First-principles data

Fe2Nb2Y (I4/mmm) by r²SCAN -> mean imaginary dielectric constant ε₂ due to interband transitions at wavelengths of 800 to 2500 nm 36
PdWB (Cmcm) by r²SCAN -> mean imaginary dielectric constant ε₂ due to interband transitions at wavelengths of 800 to 2500 nm 36
SnSc3Te2 (C2/m) by r2SCAN+rVV10 -> mean imaginary dielectric constant ε₂ due to interband transitions at wavelengths of 800 to 2500 nm 8.8
Rh4TaMg3 (Pmmm) by r²SCAN -> mean imaginary dielectric constant ε₂ due to interband transitions at wavelengths of 800 to 2500 nm 34
Pt4CaSi2 (P4_2/mnm) by r²SCAN -> mean imaginary dielectric constant ε₂ due to interband transitions at wavelengths of 800 to 2500 nm 30
Hf2PdPt3 (P4mm) by r²SCAN -> mean imaginary dielectric constant ε₂ due to interband transitions at wavelengths of 800 to 2500 nm 21
Ba2Cu3As4 (Ibam) by r²SCAN -> mean imaginary dielectric constant ε₂ due to interband transitions at wavelengths of 800 to 2500 nm 9.1
Pd2La3Si3 (Cmcm) by r²SCAN -> mean imaginary dielectric constant ε₂ due to interband transitions at wavelengths of 800 to 2500 nm 28
Co3MgP2 (C2/m) by r²SCAN -> mean imaginary dielectric constant ε₂ due to interband transitions at wavelengths of 800 to 2500 nm 35
Rh10As4P (R-3m) by r²SCAN -> mean imaginary dielectric constant ε₂ due to interband transitions at wavelengths of 800 to 2500 nm 15
PdAcSi3 (I4mm) by r²SCAN -> mean imaginary dielectric constant ε₂ due to interband transitions at wavelengths of 800 to 2500 nm 25
GaTa2C MAX phase (P6_3/mmc) by r²SCAN -> mean imaginary dielectric constant ε₂ due to interband transitions at wavelengths of 800 to 2500 nm 23